Computed values

crystal & symmetry & case & method & result \\
\hline
MgZnSn2O6 & R3 & - & DFT-PBEsol & E_f -1.87 eV atom⁻¹ \\
AuAg3 & - & (0001)-oriented film, around 10 angstroms thick, outermost silver swapped out for magnesium & DFT-PBE & mean nearest-neighbour distance 2.884 Å; geometric thickness (center to center of the outermost atoms) 7.412 Å; distance from a substituted site to the nearest host atom in the film 2.846 Å \\
monoclinic ordered Cs0.5K0.5Cl & C2/m & - & DFT (LDA) & low-frequency dielectric constant 12.7 \\
Th2Ag & - & (101)-oriented film, thickness ≈ 9 Å & DFT-PBEsol & near-Fermi-level density of states (DOS, window half-width ≈ 0.2 eV) 1.359 states/eV per atom \\